Computed values

* Ag2PdBr8 [C2/m]: r²SCAN+rVV10 electrons per atom (filled shells, Ag 4d) 9.8, band centre from the valence band top (filled shells, Ag 4d) -2.74 eV, electrons per atom (filled shells, Pd 4d) 8.5, band centre from the valence band top (filled shells, Pd 4d) -4.01 eV, electrons per atom (filled shells, Br 4p) 5.2, band centre from the valence band top (filled shells, Br 4p) -2.21 eV
* Cs4NdAc3S8 [R-3m]: r²SCAN+rVV10 electrons per atom (filled shells, Cs 5p) 5.9, band centre from the valence band top (filled shells, Cs 5p) -7.49 eV, electrons per atom (filled shells, Nd 5d) 1.7, electrons per atom (filled shells, Ac 6d) 1.7, electrons per atom (filled shells, Ac 5f) 0.5, band centre from the valence band top (filled shells, Ac 5f) -1.87 eV
* CaCoAs2 [P4/nmm]: DFT (r2SCAN) electrons per atom (filled shells, Co 3d) 8.0, band centre from the Fermi level (filled shells, Co 3d) -2.23 eV, electrons per atom (filled shells, As 4s) 1.7, band centre from the Fermi level (filled shells, As 4s) -11.22 eV, electrons per atom (filled shells, As 4p) 3.9, band centre from the Fermi level (filled shells, As 4p) -3.43 eV
* Mg5Pt2Ga5 [C2/m]: DFT (r2SCAN) electrons per atom (filled shells, Pt 5d) 9.2, band centre from the Fermi level (filled shells, Pt 5d) -3.99 eV, electrons per atom (filled shells, Ga 4s) 1.4, band centre from the Fermi level (filled shells, Ga 4s) -6.65 eV, electrons per atom (filled shells, Ga 4p) 2.8, band centre from the Fermi level (filled shells, Ga 4p) -3.33 eV
* Ca4Al5Ge6 [Cmc21]: DFT (r2SCAN) electrons per atom (filled shells, Al 3p) 2.0, band centre from the Fermi level (filled shells, Al 3p) -4.90 eV, electrons per atom (filled shells, Ge 4s) 1.4, band centre from the Fermi level (filled shells, Ge 4s) -8.93 eV, electrons per atom (filled shells, Ge 4p) 3.5, band centre from the Fermi level (filled shells, Ge 4p) -3.08 eV
* Y2GaSi2 [C2/m]: DFT (r2SCAN) electrons per atom (filled shells, Si 3p) 2.9, band centre from the Fermi level (filled shells, Si 3p) -3.39 eV
* Zr2Ti3Ga4 [P21/c]: DFT (r2SCAN) electrons per atom (filled shells, Ga 4p) 2.5, band centre from the Fermi level (filled shells, Ga 4p) -2.21 eV
* C10H6Cd2Cl4CuN4O4 [C2/c]: r²SCAN+rVV10 electrons per atom (filled shells, Cl 3p) 5.7, band centre from the valence band top (filled shells, Cl 3p) -2.03 eV